First-principles data

According to r²SCAN+rVV10 on rescaled rev-vdW-DF2 geometries, O absorbed interstitially below the stepped Ru(10-15) surface (1.0 O atoms/nm², lowest-energy site 2.15–4.3 Å below the surface) (remark: the same calculation in rev-vdW-DF2 missed its lab check on pure metals) has an energy change on absorbing O from H2O(g) and releasing H2(g) (negative if energetically favourable) of 3.22 eV and an energy with respect to surface-adsorbed O of 4.12 eV.